Computed values

The (110) surface plane of cubic nickel copper silicide NiCuSi [F-43m] (3.8 Å thin film) was studied in revPBE, where its surface energy equals 1.32 J m-2.
The (100) surface plane of orthorhombic intermetallic Hf2Al3 [Fdd2] (7.1 Å thin film) was studied in DFT (r2SCAN), where its surface energy equals 1.93 J m-2.